Al₃Ni₂Pt (P-3m1), (10-10) slab, 10.8 Å thick by HISS -> electron work function 4.6 eV
BiNi₂LaSb (P4/nmm), (100) slab, 4.5 Å thick by r2SCAN -> electron work function 4.0 eV
NbPtGe (Pnma), (010) surface, 3.9 Å film by r2SCAN+SOC -> electron work function 4.4 eV
Sc₆Te₃SeS₂ (C2/m), (010) slab, 17.4 Å thick by r2SCAN+SOC -> electron work function 3.1 eV